Simulation summary

With DFT (r2SCAN), we obtain for a neutral Y-on-Al antisite (14-fold site) in LaY4Al5 [P4/mmm] (40-atom cell) an average nearest-neighbor outward relaxation at the defect site of 0.053 Å and a maximum atomic displacement in the host lattice of 0.232 Å.
Calculations on molybdenum substituting for niobium in cubic AlFeMnNb [F-43m] (1/8 substitution) with DFT (r2SCAN) (remark: doubtful) yield a density of states N(E) averaged over approximately EF ± 0.4 eV of 0.545 states/eV per atom, a spin polarisation in the vicinity of the Fermi level of -27.77 %, a total magnetization of the cell of 40.39 μ_B and a largest on-site spin moment of 3.495 μ_B.
Calculations on a (001)-oriented film of AlNi2Pt6 (around 8 Å in thickness, indices relative to the ordered structure's axes) with rMS-RPBEl yield a density of states N(E) averaged over approximately EF ± 0.2 eV of 0.977 states/eV per atom, a spin polarisation in the vicinity of the Fermi level of -21.64 % and a largest on-site spin moment of 0.814 μ_B.
With r2SCAN+D3(BJ), we obtain for monoclinic Ge2SiY6Zn3 [C2/m] a density of states N(E) averaged over approximately EF ± 0.4 eV of 0.467 states/eV per atom and an energy relative to the composition-weighted average of Y2ZnSi and Y2ZnGe in their P4/mmm forms of 0.056 meV/atom.